Within r2SCAN, AcCdInO4 in Pnma is found to have an atomic volume of 17.2 Å³/atom. Within r2SCAN, La2O3S2V2 in I4/mmm is found to have an atomic volume of 16.1 Å³/atom. Within HSEsol, Cl13Cs3SiSn3 in P-3 is found to have an atomic volume of 44.6 Å³/atom. Co6Sn5Y3 in Immm was studied in PBE, where its atomic volume equals 18.5 Å³/atom.